{"formula": "Ag₂CdSiS₄", "sg": "Pc", "xc": "an optimally tuned hybrid (PBE-based, with a spin-orbit correction)", "theoretical excess of the least direct gap over the band gap, by the optimally tuned hybrid [eV]": 0.06}
{"formula": "Ag₃PSe₄", "sg": "Pmn2₁", "xc": "an optimally tuned hybrid (PBE-based, with a spin-orbit correction)", "theoretical excess of the least direct gap over the band gap, by the optimally tuned hybrid [eV]": 0.11}
{"formula": "AgGaMo₂O₈", "sg": "C2/c", "xc": "an optimally tuned hybrid (PBE-based, with a spin-orbit correction)", "theoretical excess of the least direct gap over the band gap, by the optimally tuned hybrid [eV]": 0.13}
{"formula": "CsY₂CuSe₄", "sg": "Cmcm", "xc": "an optimally tuned hybrid (PBE-based, with a spin-orbit correction)", "theoretical excess of the least direct gap over the band gap, by the optimally tuned hybrid [eV]": 0.19}
{"formula": "alpha-germanium selenide", "xc": "an optimally tuned hybrid (PBE-based, with a spin-orbit correction)", "theoretical excess of the least direct gap over the band gap, by the optimally tuned hybrid [eV]": 0.05}
{"formula": "La₃CuSnSe₇", "sg": "P6₃", "xc": "an optimally tuned hybrid (PBE-based, with a spin-orbit correction)", "theoretical excess of the least direct gap over the band gap, by the optimally tuned hybrid [eV]": 0.08}